Calculated properties

collision-limit rate theory on r2SCAN-D4//ωB97X-D3(BJ) run on the gas-phase protolysis HfH2F2 + H2 → HfH3F + HF (remark: the same calculation in ωB97M-V missed its lab check on rates; no saddle was found, and the real rate may be far lower) finished: upper-bound log₁₀[k∞(100 °C)/(cm³ molec⁻¹ s⁻¹)] = -42.5, upper-bound log₁₀[k∞(200 °C)/(cm³ molec⁻¹ s⁻¹)] = -35.3, upper-bound log₁₀[k∞(300 °C)/(cm³ molec⁻¹ s⁻¹)] = -30.6, upper-bound log₁₀[k∞(400 °C)/(cm³ molec⁻¹ s⁻¹)] = -27.3
r2SCAN molecular dynamics run on initially clean m-HfO₂(-111) carrying 3.1 added HF per nm², recoil ejection of HfF from the surface, kick along the outward normal to the group HfF as a whole, which has 5 Hf-O bonds to the surface and whose Hf lies 2.23 Å below the highest atom, 1.31 nm² cell at 0 K, one trajectory after a recoil of 25.49 eV, the departing fragment being the kicked atoms with any ligands that hung on them, less any that have broken away finished: out-of-plane kinetic energy of the departing fragment at 97.3 fs = 5.81 eV, out-of-plane kinetic energy of the departing fragment at 119.8 fs = 4.72 eV, out-of-plane kinetic energy of the departing fragment at 143.8 fs = 3.81 eV, out-of-plane kinetic energy of the departing fragment at 172.3 fs = 2.87 eV, out-of-plane kinetic energy of the departing fragment at 202.3 fs = 2.64 eV, out-of-plane kinetic energy of the departing fragment at 239.8 fs = 1.55 eV
HSE run on single Re atom adsorbed on a suspended 2H-MoS₂ monolayer finished: lowest-energy charge state for a mid-gap Fermi level = 0.00 e, most positive stable charge state = 1 e, smallest stable q (signed) = -1 e
RPBE//rev-vdW-DF2 run on NH₃* + Cl* → NH₂* + HCl* on Al/Cu-terminated θ-CuAl₂(101) (remark: not checked against measurements) finished: reaction energy E_rxn, non-interacting separate adsorbates = 1.18 eV
RPBE//r2SCAN+rVV10 run on hydroxylated α-cristobalite SiO₂(101) (4.9 OH/nm², single silanols), etch step (*O)SiCl3 + HF(g) → *OH + SiCl3F(g) (HF breaking the last Si-O back bond; once the site has reacted with 2 HCl), 1.63 nm² cell (remark: r2SCAN+rVV10 missed its lab check on barriers) finished: activation energy from the adsorbed state = 1.64 eV, ETS (relative to separated reactants) = 1.43 eV, activation energy of the reverse reaction starting from the adsorbed products = 1.84 eV
LAK on r2SCAN geometries run on amorphous InGaZnO_x (In/Ga/Zn molar ratio 5/1/6), O atom (bonded to 4 Zn; 3.55 Å from the defect) at interstitial H (charge -1; as a hydroxyl; nearest metals Zn at 2.4 Å, Zn at 2.4 Å, Zn at 2.4 Å, Ga at 2.6 Å and In at 2.7 Å) (remark: such values missed their lab check; a learned potential made the glass; it may ionize in a larger cell; metals trap two of the electrons, and in HSE06 such forms are almost never as stable as charge +1; includes a lasting rearrangement of the glass) finished: ¹⁷O quadrupole coupling constant (C_Q) = 0.42 MHz
harmonic transition-state theory on r2SCAN+rVV10//rev-vdW-DF2 run on splitting of chemisorbed C₂H₅ into adsorbed CH₃CH and a hydrogen adatom on Al-terminated Ni₂Al₃(10-11) (remark: the same calculation in rev-vdW-DF2 missed its lab check on barriers) finished: log₁₀ of the forward rate constant kf (s⁻¹) at 200 °C = -2.6, log₁₀ of the forward rate constant kf (s⁻¹) at 300 °C = 0.0, log₁₀ of the forward rate constant kf (s⁻¹) at 400 °C = 1.9, log10 of the reverse rate constant in s⁻¹ at 300 °C, per site at unit coverages = 0.0
GGA-PBEsol run on H-covered GaN(0001), band of the Ga-H stretch of GaH bonded to three N (2 modes per cell) at the reacting site before the step H* + H* → H2(g) (at two neighbouring top atoms (Ga-H and Ga-H); with H on three top atoms in four), 1.0 nm² cell (remark: not checked against measurements; rough, from few k-points) finished: in-plane IR intensity per cell (x + y) = 0.7 km/mol